First-principles data

[harmonic transition-state theory on r²SCAN+rVV10//rev-vdW-DF2] c-[C(C(CH2)2)CH(O)CHC(CH)CHCH]* + O* → c-[C(C(CH2)2)CH(O)CHC(C)CHCH]* + OH* on Ru(0001) (remark: the same calculation in rev-vdW-DF2 missed its lab check on barriers): base-10 logarithm of the per-site forward rate constant in s⁻¹ at 200 °C and unit coverages = -2.1, base-10 logarithm of the per-site forward rate constant in s⁻¹ at 300 °C and unit coverages = 0.6, base-10 logarithm of the per-site forward rate constant in s⁻¹ at 400 °C and unit coverages = 2.5, log10 of the backward rate constant in site⁻¹ s⁻¹ at 300 °C and unit coverages = 4.7
[harmonic transition-state theory on rev-vdW-DF2] reaction MoCp(CO)(NO)* → MoCp(CO)* + NO* on Mo(321) (remark: this method missed its lab check on barriers; the barrier may be far too high, as the path may not begin at the reactant's lowest pose): decadic logarithm of the forward rate coefficient in s⁻¹ at 200 °C = 6.2, decadic logarithm of the forward rate coefficient in s⁻¹ at 300 °C = 7.5, decadic logarithm of the forward rate coefficient in s⁻¹ at 400 °C = 8.3, log10 of the backward rate constant in site⁻¹ s⁻¹ at 300 °C and unit coverages = 4.4
[harmonic transition-state theory on RPBE//rev-vdW-DF2] dissociation of adsorbed cyclo[CH(O)CHCHCHCHCH] into cyclo[CCHCH(O)CHCHCH]* and H* on Rh(211): decadic logarithm of the forward rate coefficient in s⁻¹ at 200 °C = 5.1, decadic logarithm of the forward rate coefficient in s⁻¹ at 300 °C = 6.5, decadic logarithm of the forward rate coefficient in s⁻¹ at 400 °C = 7.5, log10 of the backward rate constant in site⁻¹ s⁻¹ at 300 °C and unit coverages = 10.3
[harmonic transition-state theory on RPBE//rev-vdW-DF2] CH3C* + O* → CH2C* + OH* step on the (111) surface of Ir: base-10 logarithm of the per-site forward rate constant in s⁻¹ at 200 °C and unit coverages = -5.2, base-10 logarithm of the per-site forward rate constant in s⁻¹ at 300 °C and unit coverages = -2.0, base-10 logarithm of the per-site forward rate constant in s⁻¹ at 400 °C and unit coverages = 0.1, log10 of the backward rate constant in site⁻¹ s⁻¹ at 300 °C and unit coverages = 3.2